Simulation summary

cubic ScRhCoIn (F-43m), substitutional Ag on the In site (Ag_In), on 1 of 8 sublattice sites by HSE06 => density of states N(E) averaged over approximately EF ± 0.4 eV 0.209 states/eV per atom
L12 Pt3Sn (Pm-3m) by rev-vdW-DF2 => density of states N(E) averaged over approximately EF ± 0.4 eV 0.365 states/eV per atom